Calculated properties

compound & system & method & remark & result \\
\hline
amorphous SiO2 with 4.1 OH per nm² & band of the antisymmetric Si-Cl stretch of Cl bonded to Si (mixed with the skeletal bend at Si bonded to C, two Cl and O; one mode per cell) at the reacting site after the step O-H* + Si(nPr)Cl3 → O-Si(nPr)Cl2* + HCl, 1.5 nm² cell & rev-vdW-DF2 & such values missed their lab check in r2SCAN+rVV10; one small patch, and a learned potential made the glass; the product may have lower forms & vibrational frequency in the harmonic approximation 543 1/cm \\
Si-I & carbon-nitrogen pair ($\mathrm{C_{Si}}$–$\mathrm{N_{i}}$), charge -1, Cs symmetry, local vibrational mode: the highest of 5, an asymmetric Si-N-Si stretch & HSE06 at r2SCAN's lattice & - & harmonic frequency calculated in the 64-atom host supercell with one k-point 1289 1/cm \\